Simulation summary

Crystal	Theory	Remark	Result
Si/Ru(0001) (single adatom)	PBEsol	the same calculation in r2SCAN+rVV10 missed its lab check on barriers	hopping diffusion barrier E_hop along the lowest-barrier direction 0.343 eV
one Ru adatom on the Cu(111) surface biaxially compressed by 1.5%	RPBE	not checked against measurements	hopping diffusion barrier E_hop along the lowest-barrier direction 0.021 eV
single adsorbed Mo atom on Mo(110) surface-alloyed with Mg to 25% of the top layer	RPBE	not checked against measurements; the added element's arrangement is assumed	hopping diffusion barrier E_hop along the lowest-barrier direction 1.745 eV; activation energy for adatom exchange with a surface atom 1.777 eV
isolated W adatom on W(211)	r2SCAN+rVV10	this method missed its lab check on barriers; the program warned about an electronic state; the slab's magnetism may be an artefact	hopping diffusion barrier E_hop along the lowest-barrier direction 0.846 eV; second-lowest directional hopping barrier for surface diffusion 3.075 eV; activation energy for adatom exchange with a surface atom 1.927 eV
single copper adatom on Ta(110) whose surface layer is a quarter Zn	PBEsol	not checked against measurements; the added element's arrangement is assumed	hopping diffusion barrier E_hop along the lowest-barrier direction 0.492 eV; activation energy for adatom exchange with a surface atom 0.835 eV